Computed values

compound & symmetry & case & theory & remark & result \\
\hline
Mg3Zn2O5 & Immm & B substituting for Zn, 1 in 10 & GGA-PBE & - & average nearest-neighbor distance at the 6-coordinate dopant site 1.893 angstrom; volume change per atom 1.058 % \\
LuTlPI & R3m & two-dimensional (2D) nanosheet, 3 layers & optB88-vdW & doubtful & electron affinity χ 4.9 eV \\
Ti$_2$Te$_2$P & R$\bar{3}$m & two-dimensional (2D) nanosheet, 3 layers & rev-vdW-DF2 & - & cleavage energy 0.4 J/m² \\
SnSi$_5$C$_6$ & P31m & H$_{\mathrm{i}}^{0}$ center, 36-atom cell, from the pure elements & MACE-MPA-0 (machine-learned potential) & - & defect formation energy 1.5 eV \\
RhNiAl$_2$ & P4/mmm & - & PET-OMat-S (machine-learned potential) & - & bulk elastic modulus 172 GPa \\
Ag2S & P43212 & (100) surface, 8.9 Å film & r²SCAN & - & surface energy γ 0.3 J/m² \\
(11$\bar{2}$0)-oriented TaNbC surface & P3m1 & 4.7 Å film & GGA-PBE & - & surface energy γ 3.2 J/m² \\
nickeline (NiAs) & - & - & GGA-PBE & - & mean density of states in a window of roughly ±0.4 eV centred on E$_F$ 0.611 states/eV per atom \\